Computed values

CH₃NH₂ surface species on a NiSi₂(111) slab with silicon termination; r²SCAN+rVV10//rev-vdW-DF2 (remark: the same calculation in rev-vdW-DF2 missed its lab check); surface binding energy of the adsorbate, Eb (negative if bound) -1.26 eV; formation energy relative to CH₄(g), NH₃(g) and H₂(g) -0.11 eV